Formula  Symmetry  Theory  Remark  Result
Ga2TeS4  C2/m  HSE06+D3(BJ)  -  electron effective mass 0.37 m_e
Na2CdGeSe3S  Cm, #8  DFT (r2SCAN)  -  hole mass (harmonic mean over directions) 0.863 m_e; shear modulus (Hill average) 11.61 GPa; Young's modulus (Hill average) 30.62 GPa; highest zone-centre vibration of the computed cell 369.7 cm⁻¹; energy of mixing from Na2CdGeSe4 and Na2CdGeS4 in the I-42m structure 1.777 meV/atom; Poisson's ratio (Hill average) 0.319
CaSnSeO6  P312, #149  hybrid DFT (HSE06)  without LO-TO splitting  highest zone-center phonon 711 cm-1
Ti6HfAl  P-6m2, #187  DFT-PBEsol  -  calculated band gap 0.00 eV